DFT results

compound & space group & theory & bulk modulus B$_{0}$ [GPa] \\
\hline
Ge1 Se1 V6 & Pm$\bar{3}$, #200 & PBE & 186 \\
Cu1 K5 O2 S1 & P4/mmm, #123 & r2SCAN+rVV10 & 30 \\
Gd2NiCu & Amm2 & r²SCAN & 69 \\
Cr1 Mn1 Pt2 & P4/mmm, #123 & r²SCAN & 189 \\